Crystal  Space group  Functional  Average volume per atom [Å³/atom]
ZnCdMnNbO6  P1  r2SCAN+rVV10  11.2
IrCo3Ni  R3m  MACE-MPA-0 (machine-learned potential)  12.0